Crystal  Symmetry  Case  Functional  Remark  Result
P diffusion in Mo (bulk)  -  -  r2SCAN  this method missed its lab check  diffusion activation energy Q, including any defect formation 4.04 eV
Ru(0001) surface with a 1/4 ML p(2×2) oxygen adlayer in hcp hollow sites  -  surface Ru atom (bonded to O and 9 Ru, and to Mo of the adsorbate; 1.3 Å below the adsorbate-free surface's top heavy atom) beside intact adsorbed Mo(NtBu)2(NMe2)2, coverage 0.57 × 10¹⁴ cm⁻²  r2SCAN+rVV10  -  d(Ru–O) 2.06 angstrom; Ru-Ru bond length (min) 2.51 angstrom; upper end of the Ru–Ru bond-length range 2.74 angstrom; length of the Ru-Mo bond to the adsorbed species 2.64 angstrom
gaseous i-C4H10  -  name: isobutane  binary-encounter-Bethe (BEB) theory on G0W0 levels//ωB97X-D3(BJ)  not checked against measurements  total electron impact ionisation cross-section at 100 eV 11.7 Å²; total electron impact ionisation cross-section at 200 eV 9.20 Å²; total electron impact ionisation cross-section at 500 eV 5.34 Å²; total electron impact ionisation cross-section at 1000 eV 3.22 Å²
HfSSe (S-Hf-Se from the top) on HfSe2 in the AbC AbC stacking  -  site order bottom to top, uppercase = anion, coherently strained layers  optB86b-vdW  not checked against measurements  calculated bandgap 0.35 eV
reactant adduct in the vapor-phase ligand-exchange step WBr5 + TiCl4 → WBr4Cl + TiBrCl3  -  in the doublet electronic state  r2SCAN-D4//ωB97X-D3(BJ)  not checked against measurements; strong spin-orbit coupling is left out  enthalpy relative to the separated reactants at 298 K -10.4 kJ/mol
the aqueous cleavage of the Hf-N bond of Hf(OH)3-NH2 (a cluster model of the oxidised surface of a nitride of Hf) by acid hydrolysis with H3O⁺  -  3 further explicit waters, etchant at 1 mol/L, hydrolysis  ωB97M-V/C-PCM//B3LYP-D4  this method missed its lab check; the change with temperature is unreliable; the metal has fewer neighbors than in many solids, so may react far more easily than its film; the metal may hold too few waters; ωB97M-V's barriers on metals are below measured ones  log10 of the reaction rate per bond in 1/s from the Eyring equation at 80 °C with 1 M etchant 5.5; log10 of the reaction rate per bond in 1/s from the Eyring equation at 160 °C with 1 M etchant 6.9
AlH(CH3)2 + GeH2 → Al(GeH3)(CH3)2 (insertion, gas phase)  -  -  r2SCAN-D4//ωB97X-D3(BJ)  -  enthalpy of reaction at 298 K -205.5 kJ/mol
SiO2(101) (α-cristobalite, single SiOH: 4.9 nm⁻²)  -  N atom (in H5N2Si; bonded to 2 H and N; accepting an H bond from O, donating an H bond to O) of the adsorbed product of the step O-SiH3* + N2H4 → O-SiH2(NHNH2)* + H2 (earlier: SiH3(NiPr2) binds at O-H and loses NiPr2 as HNiPr2), coverage 0.61 × 10¹⁴ cm⁻²  r2SCAN ΔSCF on r2SCAN+rVV10 geometries  its lab check passed, but had no case like this; the product may have lower forms  N 1s BE (vs. E_vac of the adsorbate-free surface, one-point calibration to experiment) 406.28 eV
a Ge vacancy near the interface of SiO2 on relaxed Si0.25Ge0.75(001)  -  3.3 Å into the Si0.25Ge0.75 from interface 2, at a site bonded to 3 Ge + 1 Si  HISS  one site in one model; one charge is only metastable; a nearby site is lower; a lower state of another sort isn't counted; the same calculation in HSE06 missed its lab check  (-2/-3) charge transition level above the VBM of Si0.25Ge0.75 1.41 eV
the reaction Pt(acac)2(g) + 6 HCOOH(g) → Pt(s) + 16 CO(g) + 13 H2(g)  -  acac: acetylacetonate  CCSD(T) with measured sublimation enthalpies  -  enthalpy of reaction at 298 K 11.02 eV
α-Al2O3 (surface orientation (1-102), no adsorbates)  -  ordered monolayer of the sulfonic acid C10H5F17O3S (R-SO3H → RSO3* + H*, R = 1H,1H,2H,2H-perfluorodecyl, H* on a surface anion)  rev-vdW-DF2  not checked against measurements; a small difference, which magnifies errors  incremental reaction energy per added molecule (2.05 → 2.74 nm⁻², negative if exothermic) -3.9 eV; incremental reaction energy per added molecule (2.74 → 3.08 nm⁻², negative if exothermic) -3.5 eV
thermal ALD of MoSi2 on Si-terminated hexagonal MoSi2(10-11) from Mo(N(CH3)2)4, then SiH2I2  -  doses: 10 Pa for 2 s then 100 Pa for 10 s, with 5 s purges  a mean-field microkinetic model on r2SCAN+rVV10//rev-vdW-DF2 (worse than guessing on published processes)  this model missed its lab check; growth from the precursor alone may be false; the model has no sink for the precursor's carbon, so any that stays limits growth; saturation is unsure, as dense layers rebuild the surface; unlimited, CVD-like growth from an endless supply of gas, off the film's composition  net Mo growth per cycle at 300 °C 79000 atoms/nm²; net Si growth per cycle at 300 °C 1.6 atoms/nm²
gaseous CoH(cod)  -  name: (1,5-cyclooctadiene)hydridocobalt  ωB97X-D3(BJ)  a ground state's spin is unsure  cobalt–hydrogen distance (centre to ligand) 1.608 angstrom; minimum center–ligand bond length r(Co–C) 2.074 angstrom; largest Co–C separation between centre and ligand 2.453 angstrom; H-Co-cod angle 147 degrees
titanium trialuminide (TiAl3)  I4/mmm  tI8 D0₂₂, stretched along [110] under uniaxial stress  r2SCAN  run without spin, though a magnetic state lies lower at the highest stress  [001] lateral strain at a longitudinal tensile strain of 15% -3.8 %; [001] lateral strain at a longitudinal tensile strain of 17.5% -4.8 %; [001] lateral strain at a longitudinal tensile strain of 20% -6.0 %
SiI4 adsorbate on the Si/Ti-terminated Ti5Si3(0001) facet  -  -  detailed balance with unit sticking on rev-vdW-DF2  this method missed its lab check on binding energies; the program warned about an electronic state; some starts fell apart, so it may be short-lived  log10 of the thermal desorption rate constant k_des in s⁻¹ at 200 °C -7.2; log10 of the thermal desorption rate constant k_des in s⁻¹ at 300 °C -3.1; log10 of the thermal desorption rate constant k_des in s⁻¹ at 400 °C -0.2
Al2O3 on 4H-SiC(0001)  -  Al atom (bonded to 2 O at 1.74 to 1.78 Å and 1 C at 1.90 Å; 2.9 Å from the defect's centre; 0.4 Å into the amorphous Al2O3 from the interface at the C face (000-1) of 4H-SiC) at an O vacancy (charge +2; 1.8 Å into the amorphous Al2O3 from the interface at the C face (000-1) of 4H-SiC) in a stack  HSE06  one small model of the interface; includes a wider rearrangement of the stack; atoms move off their sites  IAO atomic charge of aluminum in the electronic ground state 1.14 e